Relaxed structures from a DFT study of a Si vacancy near the interface of HfO2/SiO2 on Si0.5Ge0.5(001) strained to Si

They can include metastable forms and reference structures, such as a clean host or a free molecule. Learned potentials proposed many of the starting structures, and made any amorphous part.

A periodic cell (Ge40H4Hf33O130Si81, charge +2), relaxed in r2SCAN:
288
Lattice="10.8885 0 0 0 10.8885 0 1.0953 -0.3708 38.3968" pbc="T T T"
O 2.81 2.734 0.081
O 8.279 8.115 0.126
Si 9.431 9.259 0.141
Si 3.999 3.846 0.166
Si 1.94 7.036 0.233
Si 1.552 1.725 0.276
Si 7.182 6.946 0.349
Si 3.998 9.432 0.267
Si 7.45 1.797 0.426
Si 9.086 3.615 0.457
Si 2.777 0.077 1.547
Si 0.169 8.09 1.464
Si 8.433 0.031 1.59
Si 5.607 2.729 1.575
Si 2.986 5.472 1.605
Ge 5.57 8.2 1.568
Ge 10.917 2.782 1.712
Si 8.266 5.394 1.725
Si 4.211 1.364 2.936
Ge 1.467 9.505 2.926
Ge 1.52 4.181 2.996
Si 9.727 6.781 2.955
Ge 6.977 9.589 2.961
Ge 9.694 1.307 3.132
Ge 6.875 4.074 3.095
Ge 4.274 6.816 3.053
Si 2.871 2.724 4.346
Si 8.343 8.158 4.33
Si 5.541 0.006 4.378
Si 11.013 5.473 4.435
Si 2.883 8.219 4.398
Si 8.303 2.722 4.48
Ge 0.164 10.822 4.526
Ge 5.575 5.449 4.576
Ge 6.924 1.325 5.806
Ge 1.557 1.4 5.834
Si 9.683 4.089 5.821
Ge 1.542 6.822 5.766
Si 4.234 9.543 5.811
Ge 4.147 4.027 5.87
Ge 7.033 6.862 5.853
Ge 9.569 9.485 5.879
Si 2.894 0.009 7.222
Si 11.004 2.72 7.226
Si 8.353 5.43 7.239
Si 2.86 5.498 7.248
Si 5.581 8.183 7.232
Ge 11.045 8.15 7.243
Si 8.21 -0.002 7.326
Ge 5.569 2.648 7.308
Si 9.65 1.351 8.614
Ge 1.497 4.121 8.59
Ge 6.976 4.073 8.638
Si 4.26 6.802 8.592
Ge 1.572 9.518 8.634
Ge 9.663 6.811 8.656
Ge 4.194 1.279 8.761
Ge 6.786 9.551 8.794
Si 11.01 -0.015 9.978
Si 8.261 2.63 10.036
Si 2.911 2.85 10.015
Si 5.58 5.44 9.995
Ge 11.074 5.486 10.108
Si 8.354 8.238 10.06
Ge 3.195 8.373 10.086
Ge 5.097 10.631 10.54
Ge 1.571 1.375 11.245
Ge 6.999 6.797 11.346
Ge 9.604 4.057 11.41
Ge 1.674 6.927 11.399
Ge 6.902 1.27 11.507
Si 4.313 4.117 11.468
Si 9.714 9.554 11.465
Si 3.218 0.141 12.467
Ge 11.081 2.659 12.745
Si 2.998 5.536 12.811
Si 11.144 8.232 12.805
Si 8.356 -0.027 12.914
Si 5.669 2.777 12.906
Si 8.337 5.516 12.901
Ge 5.82 8.129 12.963
Ge 1.844 9.664 13.87
Ge 1.588 4.112 14.021
Ge 9.788 1.282 14.247
Si 4.3 1.352 14.168
Si 9.791 6.866 14.187
Ge 7.028 4.116 14.339
Ge 4.256 6.912 14.334
Ge 7.101 9.544 14.489
Si 0.662 0.193 15.41
Si 2.668 2.545 15.382
Si 10.955 5.239 15.391
Si 8.769 2.966 15.541
Si 3.352 8.821 15.513
Si 5.133 10.483 15.524
Si 5.92 5.789 15.674
Si 8.347 7.839 15.804
O 1.588 1.436 15.903
O 9.871 4.114 15.95
O 7.165 6.753 16.071
H 0.831 5.883 16.476
O 3.118 3.337 16.716
O 11.308 10.177 16.743
H 5.401 0.05 16.916
O 8.222 2.201 16.858
O 2.573 8.664 16.959
O 5.144 5.501 17.06
O 8.998 8.112 17.271
Si 1.361 9.368 17.821
O 6.519 3.613 18.145
Si 2.633 3.407 18.276
O 10.095 5.935 18.301
Si 7.887 2.762 18.356
O 1.109 4.006 18.363
Si 5.356 4.696 18.457
Si 9.864 7.521 18.538
O 11.304 8.263 18.516
O 9.266 3.511 18.803
O 2.721 1.928 18.882
O 3.866 4.249 18.936
O 2.017 10.314 18.941
Si 10.553 4.519 18.981
O 7.444 1.569 19.316
O 5.998 5.601 19.622
Si 2.109 0.785 19.841
O 9.072 7.772 19.942
O 0.602 1.287 20.192
O 6.692 10.108 20.302
O 10.781 4.764 20.542
Si 7.558 0.58 20.59
O 9.16 0.299 20.727
Si 6.435 5.215 21.145
O 2.971 0.588 21.18
Si 10.424 1.057 21.368
O 7.879 4.549 21.381
Si 9.242 8.022 21.551
Hf 6.033 8.837 21.65
O 5.327 4.181 21.755
O 6.434 6.691 21.832
O 10.419 8.981 21.889
O 7.12 1.233 21.986
O 3.292 5.776 21.981
O 10.07 2.446 22.203
Hf 9.76 4.491 22.162
O 4.184 8.249 22.181
O 9.358 6.607 22.39
O 7.903 8.608 22.368
O 2.9 3.156 22.476
Si 3.929 4.385 22.514
O 1.588 7.716 22.469
O 11.071 0.303 22.649
Si 3.054 7.206 22.688
O 5.418 10.309 22.907
Hf 3.192 1.054 23.106
Hf 0.734 9.253 23.445
O 11.334 4.836 23.466
O 2.622 9.978 23.603
Hf 7.622 6.67 23.663
Hf 6.616 0.871 23.877
O 4.938 1.978 23.914
O 1.631 1.833 24.047
O 6.511 5.038 24.14
O 3.877 4.62 24.17
Hf 10.473 1.56 24.275
O 8.448 2.008 24.33
O 8.901 4.888 24.261
O 3.387 7.232 24.363
O 5.917 7.646 24.356
Hf 1.886 3.847 24.498
Hf 4.469 9.22 24.462
O 11.501 7.846 24.979
Hf 10.468 6.051 25.062
O 8.772 7.474 25.114
O 10.675 10.625 25.053
O 6.254 10.167 25.223
Hf 7.54 3.63 25.337
Hf 5.075 5.947 25.305
O 3.749 0.352 25.384
O 11.035 3.091 25.576
O 1.417 5.497 25.791
O 6.618 1.693 25.875
Hf 4.576 2.219 26.051
O 2.75 3.029 26.222
O 5.622 4.033 26.248
Hf 2.189 7.335 26.335
O 3.748 8.79 26.359
O 6.733 6.291 26.645
O 3.794 6.042 26.832
O 8.64 9.785 26.847
O 9.822 6.007 26.934
Hf 6.857 -0.234 27.089
Hf 8.332 7.602 27.11
Hf 10.557 10.442 27.109
O 1.488 0.795 27.179
O 8.026 3.772 27.234
O 1.31 9.136 27.194
Hf 3.051 10.492 27.232
O 9.956 1.473 27.359
Hf 0.965 2.733 27.476
O 4.72 0.907 27.682
O 6.536 8.827 27.889
Hf 6.536 4.931 28.211
O 1.966 6.912 28.395
O 10.002 7.951 28.352
O 7.294 1.144 28.522
O 10.418 3.926 28.534
O 2.268 3.799 28.647
Hf 8.903 2.509 28.703
O 4.931 3.676 28.77
Hf 3.403 5.483 28.812
O 8.051 6.181 28.873
Hf 9.982 5.867 29.075
O 5.248 6.398 29.173
O 2.796 9.727 29.193
O 10.648 10.345 29.196
Hf 0.86 8.524 29.301
Hf 5.622 1.893 29.524
O 0.945 1.877 29.682
O 7.318 3.477 29.732
Hf 5.796 8.335 29.714
O 5.431 10.485 29.982
O 3.756 1.515 30.233
Hf 2.38 2.976 30.523
O 11.089 6.951 30.452
O 9.294 1.887 30.605
O 2.93 5.127 30.707
O 7.405 8.205 30.705
Hf 3.631 10.368 30.841
Hf 10.918 0.499 30.907
O 9.552 4.67 31.076
O 4.432 8.475 31.225
O 0.942 9.372 31.215
O 5.874 2.508 31.575
Hf 7.947 3.247 31.715
O 1.967 0.867 31.936
O 1.08 3.703 31.979
Si 10.598 4.511 32.285
Si 7.729 8.413 32.272
O 3.522 3.393 32.4
O 7.098 4.927 32.422
Hf 11.178 7.876 32.455
O 9.903 0.097 32.609
O 2.41 7.226 32.595
O 9.188 7.855 32.554
O 7.475 9.962 32.645
Si 4.849 2.611 32.84
Hf 2.532 5.196 32.769
O 7.831 1.721 32.978
O 11.25 5.823 32.956
O 3.239 9.848 33.034
O 6.52 7.597 33.095
Si 8.429 0.254 33.244
O 4.276 1.138 33.246
Si 2.767 0.483 33.317
O 4.741 5.95 33.274
Hf 4.077 7.963 33.274
O 9.793 3.584 33.395
Si 6.389 5.945 33.418
O 5.442 3.332 34.189
O 11.217 8.711 34.275
O 1.939 0.779 34.643
O 2.446 5.194 34.749
O 7.192 5.842 34.848
O 8.283 0.067 34.877
Si 9.996 3.434 35.044
O 3.44 7.616 35.158
O 11.513 2.879 35.431
O 8.802 2.518 35.61
O 9.66 4.911 35.602
O 9.273 7.462 35.614
O 3.492 2.536 35.705
Si 5.116 2.794 35.698
Si 10.776 8.126 35.693
Si 1.96 1.951 35.762
Si 8.503 6.048 35.784
Si 2.461 6.451 35.751
Si 7.817 1.247 35.865
O 6.203 1.573 35.854
O 11.85 6.985 36.1
O 5.438 3.778 36.98
O 10.809 9.204 36.962
O 1.859 1.246 37.235
O 2.885 5.869 37.233
O 7.897 5.944 37.305
O 8.127 0.781 37.387
H 5.71 9.632 37.441
H 10.675 3.699 37.542
O 3.981 7.939 38.257

A periodic cell (Ge40H4Hf33O130Si81), relaxed in r2SCAN:
288
Lattice="10.8885 0 0 0 10.8885 0 1.0953 -0.3708 38.3968" pbc="T T T"
O 2.817 2.705 0.034
O 8.277 8.088 0.085
Si 4.004 3.818 0.195
Si 9.429 9.233 0.172
Si 1.561 1.7 0.293
Si 1.939 7.016 0.266
Si 3.998 9.394 0.299
Si 7.18 6.928 0.376
Si 7.452 1.77 0.457
Si 9.084 3.58 0.484
Si 2.776 0.05 1.549
Si 0.167 8.065 1.472
Si 8.435 -0.001 1.603
Si 5.609 2.703 1.581
Si 2.99 5.445 1.607
Ge 5.565 8.163 1.586
Ge 10.927 2.747 1.716
Si 8.264 5.37 1.728
Si 4.213 1.334 2.948
Ge 1.473 9.477 2.945
Ge 1.518 4.156 3.011
Si 9.726 6.753 2.973
Ge 6.974 9.558 2.981
Ge 6.885 4.043 3.114
Ge 4.279 6.771 3.085
Ge 9.705 1.275 3.151
Si 2.876 2.697 4.345
Si 8.343 8.128 4.337
Si 5.543 -0.02 4.387
Si 0.131 5.447 4.443
Si 2.884 8.181 4.389
Si 8.312 2.686 4.474
Ge 0.176 10.791 4.536
Ge 5.584 5.405 4.583
Ge 6.929 1.305 5.823
Ge 1.565 1.381 5.844
Si 9.685 4.059 5.827
Ge 1.537 6.803 5.782
Si 4.228 9.509 5.81
Ge 4.144 3.985 5.891
Ge 7.039 6.828 5.865
Ge 9.571 9.457 5.886
Si 2.912 -0.012 7.231
Si 11.004 2.692 7.239
Si 8.357 5.396 7.249
Si 2.867 5.462 7.232
Ge 11.045 8.13 7.241
Si 5.577 8.152 7.227
Si 8.214 -0.033 7.321
Ge 5.561 2.598 7.327
Si 9.633 1.33 8.623
Ge 1.518 4.085 8.593
Si 4.239 6.786 8.596
Ge 1.544 9.52 8.616
Ge 6.968 4.047 8.653
Ge 9.68 6.779 8.659
Ge 4.253 1.164 8.822
Ge 6.791 9.517 8.784
Si 11.006 -0.022 9.976
Si 2.958 2.805 10.028
Si 5.594 5.451 10.002
Ge 3.16 8.376 10.047
Si 8.234 2.588 10.05
Ge 11.096 5.455 10.126
Si 8.36 8.206 10.073
Ge 4.995 10.273 10.824
Ge 1.561 1.379 11.238
Ge 9.589 4.039 11.401
Ge 6.991 6.812 11.386
Ge 1.681 6.931 11.41
Ge 6.843 1.196 11.499
Si 4.328 4.123 11.474
Si 9.705 9.56 11.472
Si 3.158 0.159 12.497
Ge 11.092 2.681 12.733
Si 3.032 5.57 12.816
Si 11.137 8.235 12.8
Ge 5.754 8.402 12.755
Si 8.366 -0.001 12.923
Si 5.692 2.775 12.893
Si 8.338 5.507 12.866
Ge 1.811 9.676 13.897
Ge 1.603 4.139 14.009
Ge 9.796 1.312 14.243
Si 4.3 1.372 14.155
Si 9.772 6.871 14.168
Ge 4.33 7.017 14.249
Ge 7.018 4.143 14.335
Ge 7.105 9.556 14.474
Si 0.656 0.223 15.417
Si 2.675 2.56 15.363
Si 10.951 5.259 15.364
Si 8.767 2.999 15.517
Si 3.36 8.845 15.495
Si 5.137 10.503 15.509
Si 5.918 5.851 15.62
Si 8.333 7.876 15.772
O 1.598 1.458 15.918
O 9.876 4.137 15.964
O 7.162 6.789 16.098
H 0.82 5.902 16.459
O 3.13 3.346 16.712
O 11.308 10.227 16.779
H 5.373 0.088 16.905
O 8.23 2.236 16.856
O 5.145 5.521 17.021
O 2.584 8.688 16.964
O 9.011 8.134 17.254
Si 1.374 9.392 17.81
O 6.523 3.642 18.173
Si 7.896 2.792 18.339
Si 2.647 3.43 18.257
O 10.105 5.962 18.319
O 1.12 4.021 18.372
Si 5.355 4.736 18.415
Si 9.873 7.554 18.509
O 11.314 8.293 18.528
O 9.27 3.534 18.823
O 2.738 1.962 18.903
O 3.872 4.285 18.924
Si 10.563 4.539 18.965
O 2.028 10.326 18.96
O 7.463 1.599 19.318
O 5.985 5.639 19.606
Si 2.119 0.806 19.83
O 9.081 7.8 19.935
O 0.611 1.308 20.199
O 6.698 10.138 20.304
O 10.791 4.774 20.539
Si 7.566 0.612 20.582
O 9.164 0.314 20.743
Si 6.426 5.239 21.117
O 2.973 0.612 21.184
Si 10.433 1.076 21.366
O 7.873 4.582 21.384
Si 9.244 8.037 21.537
Hf 6.037 8.854 21.63
O 5.325 4.204 21.747
O 6.421 6.708 21.829
O 10.409 8.999 21.914
O 7.123 1.257 21.986
O 3.291 5.799 21.984
Hf 9.762 4.509 22.139
O 10.072 2.46 22.211
O 4.19 8.272 22.207
O 9.361 6.623 22.388
O 7.898 8.616 22.358
O 2.899 3.179 22.482
Si 3.931 4.407 22.509
O 1.591 7.738 22.475
O 11.083 0.323 22.651
Si 3.055 7.225 22.694
O 5.432 10.319 22.904
Hf 3.191 1.072 23.098
O 11.331 4.848 23.467
Hf 0.735 9.275 23.45
Hf 7.62 6.674 23.648
O 2.626 9.998 23.61
Hf 6.619 0.886 23.87
O 4.939 1.99 23.913
O 1.634 1.851 24.049
O 6.511 5.047 24.142
O 3.88 4.64 24.167
Hf 10.476 1.579 24.271
O 8.45 2.021 24.334
O 8.899 4.902 24.264
O 3.386 7.246 24.37
O 5.921 7.651 24.366
Hf 1.889 3.863 24.495
Hf 4.477 9.231 24.454
O 11.5 7.864 24.984
Hf 10.466 6.066 25.056
O 8.765 7.483 25.109
O 10.676 10.644 25.055
O 6.262 10.178 25.22
Hf 7.543 3.644 25.338
Hf 5.079 5.958 25.308
O 3.757 0.363 25.393
O 11.04 3.103 25.58
O 1.416 5.513 25.788
O 6.62 1.704 25.874
Hf 4.579 2.225 26.053
O 2.755 3.043 26.22
O 5.625 4.043 26.25
Hf 2.193 7.347 26.337
O 3.753 8.801 26.358
O 6.735 6.3 26.652
O 3.795 6.051 26.832
O 8.646 9.795 26.849
O 9.824 6.021 26.931
Hf 6.861 -0.221 27.087
Hf 8.335 7.61 27.109
Hf 10.563 10.453 27.112
O 1.497 0.804 27.177
O 8.031 3.782 27.234
O 1.316 9.146 27.198
Hf 3.059 10.499 27.239
O 9.963 1.483 27.365
Hf 0.972 2.742 27.479
O 4.73 0.914 27.685
O 6.536 8.843 27.89
Hf 6.542 4.938 28.216
O 1.976 6.926 28.397
O 10.005 7.961 28.355
O 7.302 1.156 28.521
O 10.424 3.939 28.53
O 2.275 3.809 28.645
Hf 8.911 2.52 28.71
O 4.939 3.685 28.773
Hf 3.408 5.493 28.818
O 8.055 6.191 28.875
Hf 9.987 5.877 29.081
O 5.254 6.409 29.173
O 2.803 9.741 29.202
O 10.654 10.355 29.197
Hf 0.862 8.532 29.31
Hf 5.631 1.902 29.535
O 0.952 1.888 29.678
O 7.327 3.488 29.736
Hf 5.795 8.347 29.719
O 5.444 10.504 29.992
O 3.76 1.527 30.225
O 11.099 6.953 30.447
Hf 2.385 2.987 30.527
O 9.306 1.897 30.603
O 2.937 5.13 30.706
O 7.404 8.205 30.705
Hf 10.926 0.507 30.913
Hf 3.643 10.382 30.854
O 9.561 4.68 31.072
O 4.437 8.488 31.224
O 0.935 9.376 31.221
O 5.875 2.524 31.575
Hf 7.954 3.257 31.728
O 1.971 0.87 31.93
O 1.082 3.707 31.978
Si 10.601 4.516 32.29
Si 7.732 8.411 32.274
O 3.526 3.396 32.4
O 7.099 4.937 32.418
O 9.194 7.85 32.538
Hf 11.184 7.884 32.481
O 9.905 0.104 32.604
O 2.415 7.229 32.593
O 7.485 9.961 32.638
Hf 2.537 5.199 32.787
Si 4.853 2.615 32.85
O 7.83 1.715 32.956
O 11.256 5.827 32.955
O 3.233 9.849 33.03
O 6.525 7.599 33.097
Si 8.431 0.254 33.249
O 4.28 1.129 33.213
Si 2.766 0.486 33.32
O 4.744 5.955 33.27
Hf 4.075 7.964 33.296
O 9.788 3.588 33.388
Si 6.394 5.946 33.43
O 5.445 3.326 34.196
O 11.199 8.72 34.283
O 1.935 0.779 34.636
O 2.46 5.197 34.748
O 7.192 5.839 34.85
O 8.283 0.068 34.872
Si 9.996 3.43 35.052
O 3.435 7.61 35.153
O 11.517 2.875 35.41
O 8.794 2.51 35.583
O 9.657 4.911 35.59
O 9.265 7.457 35.595
O 3.493 2.529 35.673
Si 5.12 2.788 35.72
Si 10.764 8.127 35.713
O 6.205 1.558 35.837
Si 1.963 1.943 35.777
Si 8.499 6.044 35.808
Si 2.458 6.444 35.775
Si 7.819 1.239 35.884
O 11.838 6.969 36.061
O 5.445 3.764 36.989
O 10.815 9.187 36.977
O 1.865 1.232 37.231
O 2.87 5.864 37.241
O 7.892 5.931 37.311
O 8.144 0.775 37.388
H 10.648 3.629 37.545
H 5.719 9.594 37.472
O 3.978 7.913 38.242

A periodic cell (Ge40H4Hf33O130Si81, charge -2), relaxed in r2SCAN:
288
Lattice="10.8885 0 0 0 10.8885 0 1.0953 -0.3708 38.3968" pbc="T T T"
O 8.288 8.135 0.022
Si 4.016 3.861 0.184
Si 9.44 9.278 0.163
Si 1.581 1.746 0.289
Si 1.947 7.061 0.27
Si 3.999 9.446 0.254
Si 7.19 6.983 0.364
Si 7.462 1.813 0.462
Si 9.089 3.623 0.463
Si 2.793 0.093 1.528
Si 0.176 8.114 1.465
Ge 5.576 8.238 1.547
Si 8.457 0.047 1.598
Si 5.62 2.754 1.571
Si 3.005 5.491 1.595
Ge 0.057 2.808 1.688
Si 8.282 5.426 1.701
Si 4.224 1.383 2.937
Ge 1.487 9.528 2.93
Ge 1.527 4.206 3.004
Ge 4.292 6.848 3.049
Si 9.736 6.799 2.969
Ge 6.99 9.608 2.972
Ge 9.739 1.331 3.135
Ge 6.904 4.106 3.093
Si 2.884 2.748 4.331
Si 8.36 8.179 4.334
Si 5.561 0.034 4.377
Si 8.343 2.749 4.442
Si 0.147 5.5 4.443
Si 2.886 8.226 4.373
Ge 0.206 -0.041 4.526
Ge 5.609 5.504 4.536
Ge 6.961 1.387 5.783
Ge 4.152 4.102 5.818
Si 9.703 4.11 5.832
Ge 1.537 6.862 5.798
Si 4.229 9.55 5.785
Ge 1.601 1.419 5.855
Ge 7.047 6.897 5.875
Ge 9.594 9.519 5.872
Si 2.994 0.059 7.238
Ge 5.568 2.737 7.211
Si 11.023 2.726 7.239
Si 2.877 5.507 7.229
Si 8.373 5.461 7.249
Si 5.574 8.227 7.229
Si 8.213 0.014 7.282
Ge 11.056 8.203 7.261
Si 9.632 1.361 8.611
Ge 1.576 4.08 8.606
Ge 6.988 4.088 8.635
Si 4.252 6.823 8.601
Ge 1.593 9.586 8.624
Ge 4.545 1.165 8.714
Ge 9.647 6.871 8.684
Ge 6.653 9.743 8.768
Si 11.004 0.001 9.972
Si 8.22 2.596 10.049
Si 3.072 2.723 9.978
Si 5.604 5.47 10.002
Ge 11.073 5.45 10.104
Ge 3.088 8.314 10.086
Si 8.244 8.324 10.071
Ge 1.614 1.355 11.225
Ge 4.832 9.882 11.151
Ge 6.757 1.149 11.39
Ge 9.586 4.019 11.378
Ge 6.972 6.834 11.421
Ge 1.615 6.896 11.422
Si 4.335 4.108 11.461
Si 9.672 9.588 11.471
Si 3.106 0.078 12.538
Ge 11.09 2.645 12.684
Si 2.995 5.529 12.806
Si 8.339 5.476 12.814
Si 11.079 8.225 12.806
Si 8.306 0.027 12.896
Si 5.699 2.74 12.867
Ge 5.668 8.275 12.887
Ge 1.579 4.09 14.003
Ge 1.73 9.65 13.957
Si 4.283 1.344 14.141
Ge 9.779 1.297 14.237
Si 9.719 6.845 14.163
Ge 7.006 4.139 14.313
Ge 4.259 6.899 14.347
Ge 7.087 9.542 14.475
Si 10.931 5.242 15.338
Si 2.67 2.52 15.354
Si 0.614 0.21 15.46
Si 8.757 3.006 15.48
Si 3.319 8.798 15.499
Si 5.097 10.459 15.498
Si 5.894 5.799 15.638
Si 8.28 7.861 15.766
O 1.596 1.429 15.95
O 9.862 4.133 15.99
O 7.085 6.806 16.135
H 0.797 5.889 16.44
O 3.133 3.316 16.715
O 8.203 2.253 16.836
H 5.298 0.036 16.907
O 11.265 10.261 16.871
O 2.55 8.681 16.996
O 5.173 5.42 17.067
O 8.983 8.087 17.267
Si 1.343 9.374 17.832
Si 2.651 3.383 18.247
Si 7.914 2.741 18.335
O 6.523 3.566 18.323
O 1.126 3.977 18.394
O 10.094 5.923 18.35
Si 5.351 4.669 18.459
Si 9.855 7.519 18.501
O 11.289 8.264 18.556
O 2.734 1.909 18.896
O 9.283 3.479 18.855
O 3.865 4.218 18.968
Si 10.567 4.496 18.958
O 2.006 10.264 19.029
O 7.54 1.499 19.288
O 5.955 5.612 19.647
Si 2.115 0.771 19.831
O 9.074 7.759 19.955
O 0.616 1.299 20.218
O 6.724 10.085 20.316
O 10.795 4.732 20.546
Si 7.592 0.561 20.577
O 9.181 0.257 20.806
Si 6.421 5.198 21.136
O 2.972 0.603 21.199
Si 10.45 1.047 21.384
O 7.871 4.553 21.42
Si 9.248 7.999 21.544
Hf 6.048 8.803 21.622
O 5.328 4.16 21.782
O 6.415 6.664 21.861
O 7.119 1.233 21.967
O 3.299 5.772 22.003
O 10.4 8.968 21.951
Hf 9.771 4.48 22.132
O 10.081 2.427 22.239
O 4.196 8.246 22.232
O 9.374 6.59 22.409
O 7.898 8.568 22.374
O 2.881 3.163 22.504
Si 3.93 4.376 22.526
O 1.595 7.711 22.489
O 11.119 0.301 22.666
Si 3.059 7.199 22.707
O 5.463 10.272 22.899
Hf 3.178 1.051 23.102
O 11.33 4.827 23.479
Hf 0.741 9.252 23.461
O 2.637 9.971 23.619
Hf 7.626 6.639 23.654
Hf 6.624 0.864 23.849
O 4.941 1.96 23.898
O 1.634 1.831 24.077
O 3.883 4.607 24.187
O 6.509 5.015 24.159
Hf 10.479 1.558 24.28
O 8.451 1.995 24.337
O 8.899 4.88 24.29
O 3.388 7.216 24.383
O 5.926 7.621 24.384
Hf 4.49 9.205 24.449
Hf 1.885 3.843 24.506
O 11.503 7.846 24.996
Hf 10.468 6.049 25.059
O 8.767 7.468 25.115
O 10.675 10.62 25.063
O 6.26 10.163 25.221
Hf 7.545 3.619 25.344
Hf 5.081 5.936 25.32
O 3.756 0.35 25.395
O 11.035 3.086 25.592
O 1.417 5.497 25.799
O 6.617 1.688 25.867
Hf 4.575 2.21 26.034
O 2.753 3.029 26.238
O 5.628 4.025 26.273
Hf 2.197 7.333 26.343
O 3.755 8.786 26.358
O 6.737 6.29 26.661
O 3.798 6.037 26.842
O 9.829 6.014 26.937
O 8.641 9.787 26.852
Hf 6.853 -0.223 27.082
Hf 8.337 7.603 27.109
Hf 10.561 10.435 27.119
O 1.494 0.789 27.181
O 8.035 3.774 27.238
O 1.321 9.136 27.201
Hf 3.064 10.489 27.232
O 9.962 1.467 27.369
Hf 0.978 2.729 27.489
O 4.736 0.915 27.682
O 6.532 8.839 27.888
Hf 6.547 4.931 28.224
O 10.011 7.965 28.348
O 1.985 6.923 28.403
O 7.304 1.154 28.519
O 10.427 3.931 28.53
Hf 8.915 2.512 28.71
O 2.273 3.811 28.651
O 4.936 3.704 28.803
Hf 3.421 5.486 28.829
O 8.062 6.189 28.879
Hf 9.993 5.872 29.08
O 5.262 6.413 29.179
O 2.807 9.741 29.203
O 10.656 10.351 29.203
Hf 0.87 8.527 29.312
Hf 5.632 1.901 29.532
O 0.957 1.884 29.674
O 7.334 3.486 29.733
Hf 5.797 8.351 29.717
O 5.449 10.513 29.995
O 3.76 1.529 30.216
O 11.104 6.951 30.44
Hf 2.388 2.989 30.531
O 9.315 1.898 30.601
O 2.935 5.132 30.711
O 7.411 8.221 30.695
Hf 10.932 0.506 30.916
Hf 3.645 10.387 30.854
O 9.569 4.685 31.06
O 4.437 8.493 31.216
O 0.94 9.376 31.221
O 5.876 2.53 31.566
Hf 7.959 3.262 31.729
O 1.977 0.872 31.923
O 1.081 3.703 31.978
Si 10.602 4.518 32.284
Si 7.739 8.414 32.267
O 3.527 3.396 32.398
O 7.099 4.946 32.398
O 9.199 7.847 32.52
Hf 11.192 7.887 32.487
O 9.908 0.111 32.603
O 2.419 7.23 32.587
O 7.495 9.961 32.638
Si 4.859 2.619 32.847
Hf 2.539 5.2 32.796
O 7.827 1.712 32.938
O 11.262 5.828 32.947
O 3.235 9.853 33.023
O 6.527 7.604 33.08
O 4.288 1.127 33.192
Si 8.434 0.26 33.253
Si 2.772 0.492 33.318
O 4.749 5.96 33.262
Hf 4.079 7.967 33.296
O 9.776 3.597 33.372
Si 6.399 5.951 33.421
O 5.458 3.336 34.18
O 11.199 8.747 34.264
O 1.94 0.792 34.626
O 2.469 5.217 34.748
O 7.203 5.851 34.831
O 8.282 0.085 34.871
Si 9.996 3.447 35.049
O 3.437 7.626 35.139
O 11.522 2.89 35.371
O 8.786 2.529 35.554
O 3.497 2.552 35.628
O 9.662 4.936 35.56
O 9.269 7.483 35.556
Si 5.125 2.811 35.717
Si 10.764 8.158 35.706
O 6.204 1.574 35.821
Si 1.97 1.964 35.768
Si 8.507 6.071 35.801
Si 2.458 6.465 35.782
Si 7.818 1.258 35.891
O 11.833 6.988 36.02
O 10.832 9.224 36.95
O 5.457 3.804 36.96
O 1.878 1.26 37.214
O 2.865 5.897 37.239
O 7.9 5.968 37.293
O 8.154 0.805 37.384
H 5.684 9.635 37.4
H 10.628 3.644 37.503
O 3.984 7.949 38.203
O 3.928 2.376 38.369
